First-principles data

Crystal  Symmetry  Case  Functional  Remark  Result
monoclinic HfO2  P21/c  La–Sn complex (La_Hf–Sn_Hf), 0 charge state, S = 1/2, symmetry close to C1  r2SCAN on HSE06 geometries  -  combined contribution of all hafnium atoms to the net spin magnetisation -0.02 electrons; combined contribution of all lanthanum atoms to the net spin magnetisation 0.02 electrons; combined contribution of all oxygen atoms to the net spin magnetisation 1.01 electrons; combined contribution of all tin atoms to the net spin magnetisation 0.00 electrons
polar orthorhombic (Pca21) HfO2 with Gd on 6.25% of the cation sites and compensating vacancies on 1.56% of the O sites  -  (001) film, -2% biaxial strain, Hf30Gd2O63 SQS cell, homogeneous polarization switching via the tetragonal phase  DFT (LDA)  the same calculation in r2SCAN+rVV10 missed its lab check; real films switch at far lower fields  intrinsic Ec from the steepest slope of the path (forward) 14.4 MV/cm; theoretical intrinsic coercivity from the steepest slope of the polarization-reversal path, backward 8.6 MV/cm
SiO2 on Si0.75Ge0.25(001) strained to Si  -  Si dangling bond (backed by two Si and one Ge, a model of the Pb1 centre) near the interface, 1.0 Å into the Si0.75Ge0.25 from interface 1, total charge 0, reaction: Si-H → H in one of that atom's back bonds  hybrid DFT (HSE06)  one path at one site in one model; this method missed its lab check  Ea (forward) 1.95 eV; reverse energy barrier 0.06 eV; energy change of the reaction (products minus reactants) 1.89 eV
gaseous GaF3(thf)  -  name: trifluoro(tetrahydrofuran)gallium  binary-encounter-Bethe (BEB) theory on Hartree-Fock orbitals with an ωB97M-V threshold  this method missed its lab check  total electron ionization (EI) cross-section maximum 15.2 Å²
HfB2  P6/mmm  hydrogen trapped by the boron vacancy, H coordinated by 1 B  DFT (r2SCAN)  rough, from a coarse k-mesh  defect relaxation volume 1.1 Å³
H abstraction step Ir(N,N′-dimethylacetamidinate)(CO)2* → Ir(CH3NC(CH3)NCH2)(CO)2* + H* on iridium(111) at a CH3 precoverage of 6.2 nm⁻²  -  1.61 nm² cell, Me-amd: N,N'-dimethylacetamidinate  r2SCAN+rVV10//rev-vdW-DF2  the same calculation in rev-vdW-DF2 missed its lab check on clean surfaces' barriers  intrinsic activation energy of the surface step, from the adsorbed reactant 0.79 eV; transition-state level on the energy profile, with the gas-phase reactant as zero -1.60 eV; ETS(covered) − ETS(clean), both relative to the gas phase 1.95 eV
substitutional P (Si site) at the (111) twin boundary of NiSi in the MnP structure  -  2.63 at/nm² of solute  DFT (r2SCAN)  -  minimum P–Ni separation 2.20 Å; minimum P–Si separation 2.20 Å; Bader-analysis charge state of the phosphorus solute (negative = electrons gained) -0.80 e; Δδn (normal expansion, relative to clean GB) -0.02 Å
AlP  F-43m  tensile loading in the [100] direction, uniaxial stress state  DFT (r2SCAN)  -  elastic modulus E in the small-strain limit 94 GPa